DFT results

| Formula | Symmetry | Case | expt. | Functional | Remark | Result |
|---|---|---|---|---|---|---|
| Te2As2Se | No. 166 | - | - | PBEsol+D3 | - | bulk modulus B0 54 GPa |
| LaAuSn | No. 186 | +2% biaxial strain in (0001), no Poisson relaxation | - | OFR2 | - | E_strain 12.98 meV atom⁻¹; average in-plane stress (tensile positive) 3.812 GPa |
| Ti4RhIn | No. 123 | - | - | r2SCAN | - | D_calc 6.705 g/cm^3; mean NN distance 2.772 Å; a 3.066 Å; unit-cell edge length c 10.78 Å; mean distance between the Ti site and its first-shell neighbors 2.909 Å |
| Ga2Al2N3As | No. 35 | lattice fixed to that of Ga2Al2N3P | - | PBEsol | - | lowest optical phonon frequency at Γ (imaginary shown as negative) 132.6 1/cm |
| ErHBr2 | No. 194 | - | - | LDA | - | net magnetization 0.73 Bohr magnetons per atom |
| MgTiRhTl | No. 216 | - | - | PET-OMat-S+D3(BJ) (machine-learned potential) | - | enthalpy of formation -0.20 eV atom⁻¹ |
| WRh5 | No. 189 | - | - | r2SCAN | - | density of states within about 0.2 eV of the Fermi energy 1.046 states/eV per atom; direction-averaged ωp 5.202 eV; basal-plane Drude plasma energy ħω_p 4.689 eV; c-axis Drude plasma frequency 6.100 eV; direction-averaged resistivity scaling figure of merit (ρ0λ) 7.822 10⁻¹⁶ Ω m²; basal-plane resistivity scaling figure of merit (ρ0λ) 10.34 10⁻¹⁶ Ω m² |
| C14 Be2Mo | P63/mmc | - | - | optPBE-vdW | - | atomic volume 10.5 Å^3/atom |
| GeTiO4 | No. 47 | - | - | PBEsol | without LO-TO splitting | highest optical phonon frequency at Γ 821 1/cm |
| zirconium(III) nitride (ZrN) | No. 189 | (0001)-plane biaxial strain: +1.2% | unstrained ZrN (NaCl type, Fm-3m): band gap = 0 eV (a metal, no gap) | r²SCAN+rVV10 | - | calculated band gap 0.00 eV |
| InBiO2 | No. 194 | (11-20)-plane biaxial strain: -1.2% | - | PET-OMat-S (machine-learned potential) | - | E_strain 3.030 meV atom⁻¹; average in-plane stress (tensile positive) -2.423 GPa |
| HfAu4Al | No. 65 | - | - | HSE03 | - | density of states within about 0.2 eV of the Fermi energy 0.133 states/eV per atom |
| ScAgCuIn | No. 216 | (001)-plane biaxial strain: -2% | - | PET-OMat-S (machine-learned potential) | - | lowest optical phonon frequency at Γ (imaginary shown as negative) 101.1 1/cm |
| ScW5 | Cmmm | - | - | PBEsol | without LO-TO splitting | highest optical phonon frequency at Γ 299 1/cm |
| Sc2NiAs | No. 38 | (001)-plane biaxial strain: -2% | - | PBEsol | - | lowest optical phonon frequency at Γ (imaginary shown as negative) 137.2 1/cm |
| ZrNbAl4 | No. 216 | (001)-plane biaxial strain: +1% | - | HSE06 | without LO-TO splitting | highest optical phonon frequency at Γ 505 1/cm |